r2SCAN with HSE06 band edges run on rhombohedral rubidium samarium oxide RbSmO₂ (space group R3̄m, #166), vanadium-on-Sm substitution (remark: further charges may be stable; 4f levels left out) finished: charge-state transition level (2+/+) referenced to the VBM = 2.69 eV, charge-state transition level (2+/+) under the CBM = 2.24 eV, charge-state transition level (+/0) referenced to the VBM = 3.16 eV, charge-state transition level (+/0) under the CBM = 1.77 eV, charge-state transition level (0/−) referenced to the VBM = 3.74 eV, charge-state transition level (0/−) under the CBM = 1.19 eV
HSE06 run on tetragonal strontium zinc platinum oxide Sr₂ZnPtO₆ (space group I4/m, #87) finished: theoretical E_gap = 0.2 eV
r2SCAN run on CoNiP (space group F-43m) finished: Im ε_inter at ħω = 0.75 eV = 27
r2SCAN run on orthorhombic K₂SmMoO₄(PO₄) (space group Ibca, #73), evaluated at temperature T = 300 K finished: percent of heat-carrying phonon scattering due to four-phonon processes = 20, percentage contribution of tunneling to thermal conductivity = 48
r2SCAN+rVV10 run on rhombohedral cesium potassium mercury arsenide Cs₂K₂HgAs₂ (space group R3̄m, #166) finished: Vzz at the Cs nucleus = 0.02 ×10²¹ V/m², magnitude of CQ(Cs) = 0.0017 MHz, highest pure quadrupole resonance frequency of cesium = 0.0004 MHz
GW (G0W0@r2SCAN) run on cubic Zn₂Ge₃O₈ (space group P4₃32, #212) finished: theoretical E_gap = 5.4 eV
r2SCAN+rVV10 shifted to the HSE06 gap run on triclinic C₁₄H₈N₂O₆U (space group P1̄, #2) finished: Abbe number (νd) = 9.5
r2SCAN run on monoclinic Na₂ZnB₆O₁₁ (space group C2/c, #15), evaluated at temperature T = 300 K finished: 50% thermal conductivity accumulation frequency at 100 nm grain size = 98 1/cm, 90% thermal conductivity accumulation frequency at 100 nm grain size = 643 1/cm